Computed values

LaAg4Sn [F-43m], neutral La vacancy (V_La), 24-atom cell, from the pure elements by PET-OMAD-S (machine-learned potential) → E_f 2.2 eV
TiSn3S6Se2 [P-3m1], neutral S vacancy (site 1 of 3), 36-atom cell, from the pure elements by PET-OMat-S+D3(BJ) (machine-learned potential) → E_f 1.7 eV
La5Pd2Au [I4/mcm], neutral Pd vacancy (V_Pd), 32-atom cell, from the pure elements by MACE-MPA-0 (machine-learned potential) → E_f 2.2 eV
ScSbO4 [I41md], neutral Sb vacancy, 24-atom cell, from the pure elements by DFT-PBEsol → E_f 12.9 eV
TiCu2Al [P4mm], neutral Ti vacancy (site 2 of 3), 48-atom cell, from the pure elements by vdW-DF2 (remark: doubtful: it includes the strain energy of another functional's geometry) → E_f 2.0 eV
Nb14WRh [Cmmm], neutral Nb vacancy (V_Nb) (site 4 of 6), 32-atom cell, from the pure elements by DFT-HSE06 (remark: doubtful: it includes the strain energy of another functional's geometry) → E_f 3.8 eV
Ti3Cu [P4/mmm], neutral Ti vacancy (V_Ti) (next to 4 Cu and 8 Ti), 32-atom cell, Cu-rich by r²SCAN+rVV10 → E_f 2.4 eV
TiCoSi [P4/nmm], neutral Ti vacancy (V_Ti), 24-atom cell, from the pure elements by DFT-PBEsol → E_f 3.9 eV
Ga5N4As [R3m], neutral N vacancy (site 4 of 4), 30-atom cell, from the pure elements by DFT-PBEsol (remark: doubtful: it relaxed to a cell whose proportions differ from the given one's by over 8%) → E_f 1.4 eV
NbW [P4/nmm], neutral Nb vacancy (V_Nb), 32-atom cell, W-rich by DFT-r2SCAN → E_f 4.0 eV
Cd5HgSe4Te2 [Cm], neutral Se vacancy (V_Se) (site 4 of 4), 36-atom cell, from the pure elements by DFT-HSE06 → E_f 2.9 eV
Pt6Ga8Si [R-3], neutral Ga vacancy (V_Ga) (11-fold site), 30-atom cell, from the pure elements by SevenNet-0 (machine-learned potential) (remark: doubtful: it relaxed to a cell whose proportions differ from the given one's by over 8%) → E_f 0.9 eV
SnSi3C2Ge2 [C2], neutral Si vacancy (V_Si) (site 2 of 2), 32-atom cell, from the pure elements by PET-OMat-S (machine-learned potential) → E_f 2.7 eV
LaRuPd2Al4 [R-3m], neutral antisite Al on the Ru sublattice (Al_Ru), 32-atom cell, from the pure elements by optB88-vdW (remark: doubtful: it includes the strain energy of another functional's geometry) → E_f 1.8 eV
NbRh5Si [P4/mmm], neutral Si vacancy (V_Si), 28-atom cell, from the pure elements by DFT-HSE06 (remark: doubtful: it includes the strain energy of another functional's geometry) → E_f 5.5 eV
TiPt3Se8 [P-3m1], neutral Se vacancy (site 3 of 4), 36-atom cell, from the pure elements by r²SCAN+SOC (remark: doubtful: it includes the strain energy of another functional's geometry) → E_f 2.1 eV
Hg3Zn5S3Se5 [P3m1], neutral S vacancy (site 3 of 3), 48-atom cell, from the pure elements by DFT-HSE06 → E_f 2.0 eV
SrCuInS3 [Cmcm], neutral antisite In on the Sr sublattice (In_Sr), 36-atom cell, from the pure elements by MS0 (remark: doubtful: it includes the strain energy of another functional's geometry) → E_f 4.4 eV
Zr4VC2N3 [Imm2], neutral Zr vacancy (Vac_Zr) (site 4 of 4), 30-atom cell, from the pure elements by DFT-r2SCAN → E_f 3.3 eV
In7P4Sb3 [P1], neutral Sb vacancy (V_Sb) (site 1 of 3), 28-atom cell, from the pure elements by N12 (remark: doubtful: it includes the strain energy of another functional's geometry) → E_f 2.1 eV
Sc3Pd2Zn3 [P-62m], neutral Sc vacancy, 24-atom cell, from the pure elements by DFT-HSE06 (remark: doubtful: it includes the strain energy of another functional's geometry) → E_f 2.5 eV
NbWV2S8 [Pmm2], neutral S vacancy (Vac_S) (next to 1 V and 2 W), 24-atom cell, from the pure elements by HSE06+D3(BJ) (remark: doubtful: it includes the strain energy of another functional's geometry) → E_f 3.8 eV
CrAg3S4 [I-42m], neutral S vacancy (V_S), 32-atom cell, from the pure elements by DFT-r2SCAN (remark: doubtful: the run may have ended in a false, metastable or unconverged electronic or spin state) → E_f 2.3 eV
TiTaNb2C3 [R3m], neutral antisite Ta on the Ti sublattice (Ta_Ti), 28-atom cell, from the pure elements by PET-OMAD-S (machine-learned potential) → E_f 0.2 eV
Sc6As5Se [C2/m], neutral Sc interstitial, 36-atom cell, from the pure elements by SevenNet-l3i5 (machine-learned potential) → E_f 2.7 eV
Hf3S2Se3Te [Cm], neutral antisite Te on the S sublattice (Te_S) (site 2 of 2), 27-atom cell, from the pure elements by r²SCAN+D3(BJ) → E_f 1.4 eV
La2Ir4GeAs3 [P-4m2], neutral As self-interstitial (As_i), 30-atom cell, from the pure elements by r²SCAN+SOC (remark: doubtful: it includes the strain energy of another functional's geometry) → E_f 3.3 eV
Pt5S3Se6Te [P3m1], neutral Se vacancy (V_Se) (site 5 of 6), 45-atom cell, from the pure elements by rVV10 → E_f 1.7 eV
Pt6PdSn [P4/mmm], neutral Pt vacancy (V_Pt) (next to 4 Pd and 8 Pt), 32-atom cell, from the pure elements by DFT-HSE06 (remark: doubtful: it includes the strain energy of another functional's geometry) → E_f 1.7 eV
Sn2S3Te [P3m1], neutral S vacancy (V_S) (site 5 of 6), 48-atom cell, from the pure elements by DFT-r2SCAN (remark: doubtful: it includes the strain energy of another functional's geometry) → E_f 1.8 eV
Ga3AlN2Sb2 [P1], neutral Sb vacancy (V_Sb) (next to 2 Al, 2 Ga and 4 Sb), 32-atom cell, from the pure elements by BLYP (remark: doubtful: it includes the strain energy of another functional's geometry) → E_f -0.3 eV
Mn2SCl2 [C2/m], neutral antisite S on the Mn sublattice (S_Mn), 30-atom cell, from the pure elements by rVV10 → E_f 2.0 eV